Computed values

Ga2NiSc6 [P-62m, hexagonal] was studied in r2SCAN, where its cell parameter a equals 7.812 angstrom and its lattice parameter c equals 3.476 angstrom.